Computed values

crystal & space group & functional & reflectance (λ = 450 nm) [%] & reflectance (λ = 550 nm) [%] & reflectance (λ = 633 nm) [%] & reflectance (λ = 650 nm) [%] \\
\hline
NiGeTe & Pmn2_1 & r2SCAN & 59 & 59 & 60 & 60 \\
ordered Ba0.75Sr0.25Ag & Pmm2 & r2SCAN & 46 & 51 & 55 & 56 \\
Ni3CuSe6 & R3 & r2SCAN & 61 & 65 & 64 & 63 \\
Co3HfB & Pm-3m & r2SCAN & 52 & 53 & 49 & 51 \\
ZnRu5Ta4 & P4/mmm & r2SCAN & 54 & 53 & 51 & 51 \\
AlPd4La2Si3 & P-4m2 & r2SCAN & 44 & 48 & 52 & 52 \\
Zn7IrSr2 & P-4m2 & r2SCAN & 58 & 66 & 70 & 70 \\
Zn3IrSc4 & P4/mmm & r2SCAN & 41 & 47 & 49 & 49 \\
PtLaGe2 & Immm & r2SCAN & 47 & 47 & 47 & 48 \\
Sc4C2SbS & P-6m2 & r2SCAN & 42 & 42 & 41 & 42 \\
Mg23La6 & Fm-3m & r2SCAN & 63 & 68 & 71 & 71 \\
AgIn2S4 & Fd-3m & r2SCAN & 17 & 12 & 11 & 11 \\